Calculated properties

gaseous SnCl(NH2)2 (name: diamidochlorotin) was studied in G0W0@ωB97X-D3(BJ)//ωB97X-D3(BJ) (remark: not checked against measurements), where its IE of occupied level 13, numbered from the top with degenerate levels merged equals 16.4 eV, its IE of occupied level 14, numbered from the top with degenerate levels merged equals 16.5 eV, its IE of occupied level 15, numbered from the top with degenerate levels merged equals 24.2 eV, its IE of occupied level 16, numbered from the top with degenerate levels merged equals 26.3 eV and its IE of occupied level 17, numbered from the top with degenerate levels merged equals 26.7 eV.
gaseous PtF4 (name: platinum tetrafluoride) was studied in G0W0@ωB97X-D3(BJ)//ωB97X-D3(BJ) (remark: not checked against measurements), where its IE of occupied level 13, numbered from the top with degenerate levels merged equals 17.0 eV, its IE of occupied level 14, numbered from the top with degenerate levels merged equals 17.1 eV, its IE of occupied level 15, numbered from the top with degenerate levels merged equals 17.4 eV, its IE of occupied level 16, numbered from the top with degenerate levels merged equals 18.2 eV, its IE of occupied level 17, numbered from the top with degenerate levels merged equals 18.5 eV and its IE of occupied level 18, numbered from the top with degenerate levels merged equals 18.8 eV.